- MgCd₂ZnSe₄ (I-4), Cd-site Cu: the study of a defect in HSE06 (with r2SCAN+rVV10's lattice and size correction) HSE06 defect acceptor level above the VBM 0.80 eV, HSE06 trap depth of the deepest defect level, relative to the nearest band edge 0.80 eV
- O1-nickel dioxide (P-3m1), O-site N: the study of a defect in HSE06 (with r2SCAN+rVV10's lattice and size correction) HSE06 defect acceptor level above the VBM 1.53 eV, HSE06 trap depth of the deepest defect level, relative to the nearest band edge 0.97 eV
- CsHf₂Cl₉ (P2/c), Hf-site Nb: the study of a defect in HSE06 (on r2SCAN+rVV10's structures) HSE06 defect acceptor level above the VBM 4.06 eV, HSE06 trap depth of the deepest defect level, relative to the nearest band edge 2.21 eV, EC − ED of the dopant (HSE06) 3.00 eV
- Cu2Ga2Te3S (C2), interstitial O: the study of a defect in HSE06 (with r2SCAN+rVV10's lattice and size correction) HSE06 defect acceptor level above the VBM 1.04 eV, HSE06 trap depth of the deepest defect level, relative to the nearest band edge 0.52 eV